DFT-PBEsol gives monoclinic HfTi2Nb3 (C2/m) a net moment of 0.00 μB/atom.
DFT-r2SCAN predicts that Ag2InAlTe4 (P2221) has a net moment of 0.00 μB/atom.
r²SCAN+rVV10 predicts that Hf(TeO3)2 (P21/c) has a net moment of 0.00 μB/atom.
r²SCAN+rVV10 gives monoclinic Sb2AsSe (Cm) a net moment of 0.00 μB/atom.
r²SCAN+U+rVV10 gives tetragonal CuNi3O4 (I4/mcm) a net moment of 0.00 μB/atom.
r²SCANh gives trigonal TeSe (P3121) a net moment of 0.00 μB/atom.
DFT-r2SCAN gives monoclinic Be12AlB6 (C2/m) a net moment of 0.00 μB/atom.
r²SCAN+U gives monoclinic Ca2CuTaO6 (P21/c) a net moment of 0.00 μB/atom.